[r2SCAN] In2AuAgTe4 (space group I-42m, No. 121): reflectivity at 589 nm = 28.61 %, index of refraction at 589 nm = 3.010, imaginary part of the refractive index at 589 nm = 0.887, index of refraction at 193 nm = 1.300, imaginary part of the refractive index at 193 nm = 2.151
[WC] In2Ir2Rh4BC (space group I4/mmm, No. 139) (remark: doubtful: it includes the strain energy of another functional's geometry): enthalpy of formation = -0.16 eV per atom
[HISS] NiPd2Fe8Mn (space group Pmm2, No. 25), uniaxially strained by +2.4% along [001]: mean density of states in a window of roughly ±0.4 eV centred on EF = 0.329 states/eV per atom, spin polarization near the Fermi level = -48.69 %, maximum atom-resolved spin moment = 3.804 μ_B
[LAK] FeWV (space group P4/nmm, No. 129) (remark: doubtful): magnetic moment = 0.53 μB/atom
[PET-MAD-S 1.6 (machine-learned potential)] PdRuHf2As2 (space group I-42d, No. 122): atomic volume = 18.8 A^3/atom
[DD-RSH-CAM] FeCuC5N6O (space group I4mm): onset energy of strong light absorption (abs. coeff. 10/μm) = 7.521 eV, reflectivity at 589 nm = 4.356 %, index of refraction at 589 nm = 1.528, imaginary part of the refractive index at 589 nm = 0.000, index of refraction at 193 nm = 1.742, imaginary part of the refractive index at 193 nm = 0.004
[SevenNet-0 (machine-learned potential)] MoNbS4 (space group P2/m, No. 10) (remark: doubtful: it includes the strain energy of another functional's geometry): enthalpy of formation = -0.89 eV per atom
[HSE06] ordered Ti3Co2Si1.5Ge1.5 (space group Amm2, No. 38): calculated band gap Eg = 0.00 eV
[PBEsol+DMFT] Pd5V (space group Cmmm, No. 65), biaxially strained by -2.4% in the (100) plane: highest long-lived on-site d-electron moment in the paramagnetic (PM) phase = 1.062 μ_B, max. instantaneous d moment = 2.148 μ_B, mass enhancement m*/m = 1.648
[TM] silicon telluride (Si2Te3) (space group P-31m, No. 162) (remark: doubtful: it includes the strain energy of another functional's geometry): enthalpy of formation = -0.02 eV per atom; vs measured: Si2Te3 (P-31c): formation enthalpy -18.6 kcal/mol (298 K)
[WC] Sr2BO3Br (space group P321, No. 150) (remark: doubtful: it includes the strain energy of another functional's geometry): enthalpy of formation = -2.66 eV per atom
[MN15] ordered Ga0.6Al0.4P0.8Sb0.2 (space group Imm2, No. 44): calculated Eg (direct) = 2.913 eV
[TM] BaOsGeO6 (space group P-31m) (remark: doubtful: it includes the strain energy of another functional's geometry): enthalpy of formation = -1.61 eV per atom
[PBEsol] ordered Cs1.5Li0.5PdH2 (space group Amm2, No. 38) (remark: doubtful): mean high-frequency relative permittivity = 7.404, zero-frequency electronic refractive index (directional average) = 2.721
[PBEsol+DMFT] NiSb4Te7 (space group P-3m1, No. 164), P = 8 GPa: highest long-lived on-site d-electron moment in the paramagnetic (PM) phase = 0.370 μ_B, max. instantaneous d moment = 0.989 μ_B, mass enhancement m*/m = 1.425
[BEEF-vdW] niobium monosulfide (NbS) (space group P-6m2, No. 187), biaxially strained by -2% in the (10-10) plane: calculated band gap Eg = 0.00 eV
[N12-SX] Ga3In3PSb5 (space group Pmm2, No. 25), biaxially strained by -3.6% in the (001) plane: mean density of states in a window of roughly ±0.4 eV centred on EF = 0.282 states/eV per atom
[HSE06] Al2Ba2O5 (space group P4/mmm, No. 123), P = 20 GPa (remark: doubtful): harmonic mean of the directional hole effective masses = 0.940 m_e
[SevenNet-0 (machine-learned potential)] ZnFe2Mn (space group P4/mmm, No. 123): θD from the mean sound velocity = 414.5 K
[TPSSh] tetragonal barium tungstate: calculated band gap Eg = 5.84 eV
[r2SCAN] TaHf2TiO8 (space group C222, No. 21) (remark: not the ground state): calculated band gap Eg = 0.61 eV
[PBEsol] SrGeN2O8 (space group C2/m, No. 12): electron band mass = 0.64 m_e
[r2SCAN] CrZrSi4C6 (space group Pmm2, No. 25), uniaxially strained by -3% along [001]: magnetic moment = 0.16 μB/atom
[r2SCAN] AuHf3 (space group P4/mmm, No. 123) (remark: doubtful): atomic volume = 20.6 A^3/atom
[PET-OMat-S (machine-learned potential)] Pt3Pd9Hf2Sc2 (space group C2/m, No. 12): bulk modulus = 170 GPa
[PBEsol] Ru2Al3 (space group I4/mmm): calculated band gap Eg = 0.00 eV
[MS-B86bl] Zr6CAs (space group R-3, No. 148): mean density of states in a window of roughly ±0.2 eV centred on EF = 0.624 states/eV per atom
[r2SCAN] rhenium triboride (ReB3) (space group R-3m, No. 166), biaxially strained by -3% in the (0001) plane: (0001) out-of-plane strain = 2.451 %
[MS-PBEl] Cu4Mg4EuCa (space group P-1, No. 2) (remark: doubtful: it includes the strain energy of another functional's geometry): enthalpy of formation = -0.10 eV per atom
[HSE12s] In12Cr (space group Im-3, No. 204) (remark: not the ground state): calculated band gap Eg = 0.00 eV
[vdW-DF-cx] Nb5Mn4Cu (space group P4/mmm): mean density of states in a window of roughly ±0.2 eV centred on EF = 0.488 states/eV per atom
[r²SCAN+SOC] PtAg3 (space group P63/mmc), started as P63/mmc: mean density of states in a window of roughly ±0.2 eV centred on EF = 0.290 states/eV per atom, relative energy E_rel (reference: I4/mmm structure) = 130.1 meV/atom